DFT results

We ran HSE06 on LaYLu2O6 (Pmn21, #31) and found that its median optical transition energy is 10.49 eV. When CaTeMoO6 (P-421m, #113) is calculated with rev-vdW-DF2, the median optical transition energy is 6.523 eV. When GaAl5Sb6 (Pmm2, #25) is calculated with PBEsol, the median optical transition energy is 3.388 eV. When ordered PbSe0.375Te0.25S0.375 (P2/m, #10) is calculated with HSE06, the median optical transition energy is 2.960 eV.